Computed values

[vdW-DF3-opt1] BaNiZnAs2 (I-4m2), (100) face, 8.2 Å film: calculated energy gap = 0.00 eV
[HISS] Ti5Al2N3 (R-3m), neutral Al-on-Ti antisite (site 2 of 3), 40-atom cell: electronic density of states near the Fermi level (within about 0.4 eV) = 0.335 states/eV per atom
[LDA] PdIn2 (I4/mcm): electronic density of states near the Fermi level (within about 0.4 eV) = 0.386 states/eV per atom
[HISS] Sr2Ni2As2N (C2/m), Sn_As, 1 in 8: electronic density of states near the Fermi level (within about 0.4 eV) = 0.370 states/eV per atom